Simulation summary

| Compound | System | Method | Remark | Number of broken back bonds in the cell |
|---|---|---|---|---|
| W(100) slab, initially bare, with F surface coverage of 20.0 atoms per square nanometre | 0.80 nm² surface cell | r2SCAN+rVV10 | a rebuilt layer, which a real surface needn't reach; r2SCAN+rVV10's magnetism here may be an artefact | 6 |
| β-phase Si3N4(10-10) with 4.5 nm⁻² NH2 and 4.5 nm⁻² NH, with 0.8 nm⁻² NH2 exchanged for Cl | 1.32 nm² surface cell | r2SCAN+rVV10 | - | 0 |
| initially clean, unterminated 4H-SiC(11-20) after adsorbing 3.7 nm⁻² of Cl | 1.07 nm² surface cell | r2SCAN+rVV10 | - | 0 |
| initially bare m-ZrO2(-111) at an oxygen replacement density of 6.8 nm⁻², with 2 Br taking the place of each O | 1.33 nm² surface cell | r2SCAN+rVV10 | a rebuilt layer, which a real surface needn't reach | 3 |
| Ge(111) whose top Ge atoms each carry one H, after 14.4 O per nm² have adsorbed | 1.25 nm² surface cell | r2SCAN+rVV10 | a rebuilt layer, which a real surface needn't reach | 21 |